* Cu2O(100) with 5.6 bridging OH/nm² (model of native copper oxide), bis(acetylacetonato)dicarbonylruthenium adsorbed, surface cell area 1.43 nm²: r2SCAN+rVV10 shortest distance from the molecule's O to the surface's H 1.93 Å, net Bader charge of the adsorbed molecule -0.03 e
* a-Al2O3 slab with 7.2 surface OH per nm², Mo(CO)6 adsorbed on a full inhibitor layer of 1,2,4-triazole (bound by triazole + OH* → C2H2N3* + H2O; 2.7 per nm²), less one molecule per cell,, surface cell area 1.11 nm²: r2SCAN+rVV10 (remark: one patch of a glass that a learned potential made; the slab has a lower form) shortest distance from the molecule's O to the surface's H 2.36 Å, height of the precursor's Mo above the undisturbed layer's top heavy atom 0.9 Å, net Bader charge of the adsorbed molecule -0.04 e